orthorhombic AlCaRbS3 (Cmcm, No. 63)
functional: r²SCAN+rVV10
nearest neighbours (Al–S): 2.20 Å
nearest neighbours (Ca–S): 2.79 Å
nearest neighbours (Rb–S): 3.39 Å

tetragonal In5NiMg8 (I-4, No. 82)
functional: r²SCAN
nearest neighbours (Mg–Ni): 2.55 Å
nearest neighbours (Mg–In): 2.88 Å

trigonal LaAgCs2I6 (P-3m1, No. 164)
functional: r²SCAN+rVV10
nearest neighbours (Ag–I): 3.06 Å
nearest neighbours (La–I): 3.14 Å
nearest neighbours (Cs–I): 4.19 Å

rhombohedral Fe8NbTi3 (R3m, No. 160)
functional: r²SCAN
nearest neighbours (Fe–Fe): 2.42 Å
nearest neighbours (Ti–Fe): 2.82 Å
nearest neighbours (Nb–Fe): 2.83 Å

orthorhombic CuRh2Y2 (Immm, No. 71)
functional: r²SCAN
nearest neighbours (Rh–Cu): 2.56 Å
nearest neighbours (Y–Rh): 2.83 Å

MgCuGa (Imma)
functional: r²SCAN
nearest neighbours (Cu–Ga): 2.52 Å
nearest neighbours (Mg–Cu): 2.87 Å

V5RhPd4 (P4/mmm)
functional: r²SCAN
nearest neighbours (V–Rh): 2.64 Å
nearest neighbours (Pd–Pd): 2.71 Å
nearest neighbours (V–V): 2.71 Å

rhombohedral BaTl2Te2 (R-3m, No. 166)
functional: r²SCAN+rVV10
nearest neighbours (Tl–Te): 3.25 Å
nearest neighbours (Ba–Te): 3.48 Å

Y3RhPt2InSn2 (Amm2)
functional: r²SCAN
nearest neighbours (Rh–Sn): 2.71 Å
nearest neighbours (Rh–In): 2.79 Å
nearest neighbours (Pt–Sn): 2.87 Å
nearest neighbours (Y–Pt): 2.99 Å

monoclinic NiHf4Ge4 (C2/m, No. 12)
functional: r²SCAN
nearest neighbours (Ni–Ge): 2.36 Å
nearest neighbours (Ge–Ge): 2.58 Å
nearest neighbours (Hf–Ge): 2.66 Å

Ca3Zn3Te2O12 (Ia-3d)
functional: r²SCAN
nearest neighbours (Te–O): 1.93 Å
nearest neighbours (Zn–O): 1.93 Å
nearest neighbours (Ca–O): 2.42 Å

rhombohedral Ta4PbO11 (R32, No. 155)
functional: r²SCAN
nearest neighbours (Ta–O): 1.96 Å
nearest neighbours (Pb–O): 2.48 Å

monoclinic Ca4LiF10 (C2/m, No. 12)
functional: r²SCAN
nearest neighbours (F–F): 1.92 Å
nearest neighbours (Li–F): 1.93 Å
nearest neighbours (Ca–F): 2.35 Å

monoclinic C5H5BrCuIN2 (P21/c, No. 14)
functional: r²SCAN+rVV10
nearest neighbours (N–H): 1.01 Å
nearest neighbours (C–H): 1.08 Å
nearest neighbours (C–N): 1.35 Å
nearest neighbours (C–C): 1.38 Å
nearest neighbours (C–Br): 1.90 Å
nearest neighbours (Cu–N): 2.03 Å

monoclinic PuNaCl5 (C2/c, No. 15)
functional: r²SCAN+U
nearest neighbours (Pu–Cl): 2.61 Å
nearest neighbours (Na–Cl): 2.85 Å

CsVS3 (P-1)
functional: r²SCAN+rVV10
nearest neighbours (S–S): 2.13 Å
nearest neighbours (V–S): 2.20 Å
nearest neighbours (Cs–S): 3.37 Å

orthorhombic Am2O5C (Cmcm, No. 63)
functional: r²SCAN
nearest neighbours (C–O): 1.28 Å
nearest neighbours (Am–O): 2.31 Å

orthorhombic Zn9Au2Zr3 (Immm, No. 71)
functional: r²SCAN
nearest neighbours (Zn–Zn): 2.37 Å
nearest neighbours (Au–Zn): 2.57 Å
nearest neighbours (Zr–Zn): 2.91 Å

monoclinic RhFeAs6 (C2/m, No. 12)
functional: r²SCAN
nearest neighbours (Fe–As): 2.37 Å
nearest neighbours (Rh–As): 2.43 Å

tetragonal CrGaBiO6 (P42nm, No. 102)
functional: r²SCAN
nearest neighbours (Cr–O): 1.90 Å
nearest neighbours (Ga–O): 1.97 Å
nearest neighbours (Bi–O): 2.08 Å

LiY4Se5 (I4/m)
functional: r²SCAN
nearest neighbours (Li–Se): 2.79 Å
nearest neighbours (Y–Se): 2.84 Å

NiPt (Pmmm)
functional: r²SCAN
nearest neighbours (Ni–Ni): 2.41 Å
nearest neighbours (Ni–Pt): 2.52 Å
nearest neighbours (Pt–Pt): 2.68 Å

trigonal Al2MgSi2 (P-3m1, No. 164)
functional: r²SCAN
nearest neighbours (Al–Si): 2.48 Å
nearest neighbours (Mg–Si): 2.86 Å

tetragonal Pt2NiCr (P4/mmm, No. 123)
functional: r²SCAN
nearest neighbours (Cr–Pt): 2.67 Å
nearest neighbours (Ni–Pt): 2.67 Å

cubic SnP2H8Br6 (Fm-3m, No. 225)
functional: r²SCAN+rVV10
nearest neighbours (P–H): 1.40 Å
nearest neighbours (Sn–Br): 2.63 Å

orthorhombic Ba3P3O10Br (P212121, No. 19)
functional: r²SCAN
nearest neighbours (P–O): 1.50 Å
nearest neighbours (Ba–O): 2.67 Å
nearest neighbours (Ba–Br): 3.21 Å

Fr3CoO3 (P21/m)
functional: r²SCAN+U+rVV10
nearest neighbours (Co–O): 1.76 Å
nearest neighbours (Fr–O): 2.97 Å

triclinic C28H32MnN10O8 (P-1, No. 2)
functional: r²SCAN+rVV10
nearest neighbours (O–H): 0.98 Å
nearest neighbours (C–H): 1.08 Å
nearest neighbours (O–N): 1.24 Å
nearest neighbours (C–N): 1.32 Å
nearest neighbours (C–C): 1.37 Å
nearest neighbours (Mn–O): 2.20 Å

triclinic C16H12N2O (P1, No. 1)
functional: r²SCAN+rVV10
nearest neighbours (C–H): 1.08 Å
nearest neighbours (C–N): 1.16 Å
nearest neighbours (C–O): 1.35 Å
nearest neighbours (C–C): 1.38 Å

orthorhombic Au5Cr (Cmmm, No. 65)
functional: r²SCAN
nearest neighbours (Au–Au): 2.85 Å
nearest neighbours (Cr–Au): 2.85 Å

Sc8GaAl2 (Immm)
functional: r²SCAN
nearest neighbours (Sc–Al): 2.90 Å
nearest neighbours (Sc–Ga): 2.98 Å
nearest neighbours (Sc–Sc): 2.99 Å

tetragonal Ag2Pt2B (P4/mbm, No. 127)
functional: r²SCAN
nearest neighbours (Pt–B): 2.09 Å
nearest neighbours (Ag–Ag): 2.71 Å